{"compound": "Mg17La2", "space_group": "R-3m, rhombohedral", "system": "Ba incorporated on the La sublattice, 1-in-4 replacement", "method": "r2SCAN meta-GGA", "density of states N(E) averaged over approximately E_F ± 0.4 eV [states/eV per atom]": 0.436}
{"compound": "zincblende TiC", "space_group": "F-43m, cubic", "system": "neutral interstitial Ti, periodic cell with 54 atoms", "method": "optB86b-vdW", "remark": "doubtful: the moment doesn't fit the electron count, so bands are partly filled on this k-mesh", "calculated ε(lowest unoccupied) − ε(highest occupied) [eV]": 0.000}
{"compound": "Hg2ZnMgTe4", "space_group": "I-4, tetragonal", "method": "DFT (PBEsol)", "mixing energy relative to MgZn3Te4 and MgHg3Te4 in the I-42m structure [meV per atom]": 0.606}
{"compound": "Sb2AsS2", "space_group": "C2/m", "method": "DFT (PBEsol)", "mean nearest-neighbour (NN) distance of arsenic for a coordination number of 3 [Å]": 2.620}